Computed values

With r²SCAN, we obtain for CsPoF6 [#166] an average atomic basin volume of cesium from Bader analysis of 35.9 Å3, an average atomic basin volume of polonium from Bader analysis of 13.2 Å3 and an average atomic basin volume of fluorine from Bader analysis of 18.6 Å3.
With r2SCAN+U, we obtain for Rb2KMnO4 [#44] an average atomic basin volume of rubidium from Bader analysis of 27.7 Å3, an average atomic basin volume of potassium from Bader analysis of 21.9 Å3, an average atomic basin volume of manganese from Bader analysis of 7.9 Å3 and an average atomic basin volume of oxygen from Bader analysis of 18.7 Å3.
With r²SCAN, we obtain for η2-CuAl [C2/m] an average atomic basin volume of copper from Bader analysis of 18.3 Å3 and an average atomic basin volume of aluminum from Bader analysis of 9.0 Å3.
Calculations on CeCo9Ga4 [#140] with r²SCAN yield an average atomic basin volume of cerium from Bader analysis of 20.0 Å3, an average atomic basin volume of cobalt from Bader analysis of 12.5 Å3 and an average atomic basin volume of gallium from Bader analysis of 13.7 Å3.
With r2SCAN+rVV10, we obtain for C20H10F4I2N4 [#2] an average atomic basin volume of carbon from Bader analysis of 9.6 Å3, an average atomic basin volume of hydrogen from Bader analysis of 6.6 Å3, an average atomic basin volume of nitrogen from Bader analysis of 15.5 Å3, an average atomic basin volume of iodine from Bader analysis of 42.7 Å3 and an average atomic basin volume of fluorine from Bader analysis of 14.9 Å3.
With r2SCAN+rVV10, we obtain for C17H12N2O3 [#9] an average atomic basin volume of carbon from Bader analysis of 9.9 Å3, an average atomic basin volume of hydrogen from Bader analysis of 5.3 Å3, an average atomic basin volume of oxygen from Bader analysis of 17.0 Å3 and an average atomic basin volume of nitrogen from Bader analysis of 14.6 Å3.
With r2SCAN+rVV10, we obtain for Ba5Te4Se [#71] an average atomic basin volume of barium from Bader analysis of 29.6 Å3, an average atomic basin volume of tellurium from Bader analysis of 55.5 Å3 and an average atomic basin volume of selenium from Bader analysis of 47.3 Å3.
Calculations on Zr5GaSb3 [#193] with r²SCAN yield an average atomic basin volume of zirconium from Bader analysis of 16.4 Å3, an average atomic basin volume of gallium from Bader analysis of 20.5 Å3 and an average atomic basin volume of antimony from Bader analysis of 29.3 Å3.
Calculations on UNpO5 [C2/c] with r2SCAN+U yield an average atomic basin volume of uranium from Bader analysis of 16.0 Å3, an average atomic basin volume of neptunium from Bader analysis of 15.7 Å3 and an average atomic basin volume of oxygen from Bader analysis of 16.2 Å3.
Calculations on Zr5NiSb3 [#193] with r²SCAN yield an average atomic basin volume of zirconium from Bader analysis of 16.0 Å3, an average atomic basin volume of nickel from Bader analysis of 18.2 Å3 and an average atomic basin volume of antimony from Bader analysis of 29.2 Å3.
Calculations on Y2Ga3Al3(BO3)8 [#1] with r²SCAN yield an average atomic basin volume of yttrium from Bader analysis of 12.5 Å3, an average atomic basin volume of gallium from Bader analysis of 6.8 Å3, an average atomic basin volume of aluminum from Bader analysis of 3.2 Å3, an average atomic basin volume of boron from Bader analysis of 1.4 Å3 and an average atomic basin volume of oxygen from Bader analysis of 12.7 Å3.
Calculations on MnNiPd3 [#63] with r²SCAN yield an average atomic basin volume of manganese from Bader analysis of 10.4 Å3, an average atomic basin volume of nickel from Bader analysis of 11.6 Å3 and an average atomic basin volume of palladium from Bader analysis of 16.0 Å3.
With r²SCAN, we obtain for magnesium metastannate [#140] an average atomic basin volume of magnesium from Bader analysis of 6.2 Å3, an average atomic basin volume of tin from Bader analysis of 9.2 Å3 and an average atomic basin volume of oxygen from Bader analysis of 14.5 Å3.
With r²SCAN, we obtain for MgAuAl [#62] an average atomic basin volume of magnesium from Bader analysis of 6.3 Å3, an average atomic basin volume of gold from Bader analysis of 38.0 Å3 and an average atomic basin volume of aluminum from Bader analysis of 9.6 Å3.
Calculations on YAgZn [P63/mmc] with r²SCAN yield an average atomic basin volume of yttrium from Bader analysis of 16.5 Å3, an average atomic basin volume of silver from Bader analysis of 26.1 Å3 and an average atomic basin volume of zinc from Bader analysis of 20.4 Å3.
With r2SCAN+rVV10, we obtain for In4SnTe5 [#139] an average atomic basin volume of indium from Bader analysis of 23.2 Å3, an average atomic basin volume of tin from Bader analysis of 24.9 Å3 and an average atomic basin volume of tellurium from Bader analysis of 36.6 Å3.
With r²SCAN, we obtain for Mo2Mn4Ga3C3 [#15] an average atomic basin volume of molybdenum from Bader analysis of 13.6 Å3, an average atomic basin volume of manganese from Bader analysis of 10.2 Å3, an average atomic basin volume of gallium from Bader analysis of 16.8 Å3 and an average atomic basin volume of carbon from Bader analysis of 9.8 Å3.
Calculations on Ca3ZnGa3Ge2 [#189] with r²SCAN yield an average atomic basin volume of calcium from Bader analysis of 13.8 Å3, an average atomic basin volume of zinc from Bader analysis of 20.1 Å3, an average atomic basin volume of gallium from Bader analysis of 22.3 Å3 and an average atomic basin volume of germanium from Bader analysis of 29.2 Å3.
With r2SCAN+U, we obtain for BaNi(CO3)2 [#148] an average atomic basin volume of barium from Bader analysis of 23.9 Å3, an average atomic basin volume of nickel from Bader analysis of 8.8 Å3, an average atomic basin volume of carbon from Bader analysis of 3.3 Å3 and an average atomic basin volume of oxygen from Bader analysis of 13.9 Å3.
Calculations on Zn4(P2S6)3 [#12] with r2SCAN+rVV10 yield an average atomic basin volume of zinc from Bader analysis of 13.0 Å3, an average atomic basin volume of phosphorus from Bader analysis of 10.5 Å3 and an average atomic basin volume of sulfur from Bader analysis of 28.4 Å3.
Calculations on SrCaSb2As2 [#6] with r2SCAN+rVV10 yield an average atomic basin volume of strontium from Bader analysis of 19.5 Å3, an average atomic basin volume of calcium from Bader analysis of 14.5 Å3, an average atomic basin volume of antimony from Bader analysis of 34.2 Å3 and an average atomic basin volume of arsenic from Bader analysis of 30.3 Å3.
With r²SCAN, we obtain for Cs4BaP6O18 [#159] an average atomic basin volume of cesium from Bader analysis of 37.1 Å3, an average atomic basin volume of barium from Bader analysis of 24.6 Å3, an average atomic basin volume of phosphorus from Bader analysis of 3.0 Å3 and an average atomic basin volume of oxygen from Bader analysis of 17.7 Å3.
With r²SCAN, we obtain for RbNaHfF6 [#163] an average atomic basin volume of rubidium from Bader analysis of 27.8 Å3, an average atomic basin volume of sodium from Bader analysis of 8.2 Å3, an average atomic basin volume of hafnium from Bader analysis of 9.8 Å3 and an average atomic basin volume of fluorine from Bader analysis of 18.3 Å3.
Calculations on C18H14N4OS [#4] with r2SCAN+rVV10 yield an average atomic basin volume of carbon from Bader analysis of 10.0 Å3, an average atomic basin volume of hydrogen from Bader analysis of 6.4 Å3, an average atomic basin volume of oxygen from Bader analysis of 17.6 Å3, an average atomic basin volume of nitrogen from Bader analysis of 12.6 Å3 and an average atomic basin volume of sulfur from Bader analysis of 32.3 Å3.